[WCl$_{5}$(H$_{2}$O)]⁰(aq), octahedral, S = 1/2 / ωB97M-V/SMD//B3LYP-D4 with no outer waters / W–Cl Wiberg bond index (min) 0.78 / highest tungsten–chlorine Wiberg bond order 0.96 / W–OH2 Wiberg bond index 0.38